{"compound": "NaBa₃TaO₆", "space_group": "No. 167", "method": "r2SCANh", "formation energy [eV atom⁻¹]": -3.0}
{"compound": "Ce₂Mn₂Fe₁₅", "space_group": "No. 166", "method": "PBE", "formation energy [eV atom⁻¹]": 0.0}
{"compound": "Cs₂AuAs", "space_group": "No. 63", "method": "PBE", "formation energy [eV atom⁻¹]": -0.5}
{"compound": "BaSrS₂", "space_group": "No. 166", "method": "r2SCANh", "formation energy [eV atom⁻¹]": -2.5}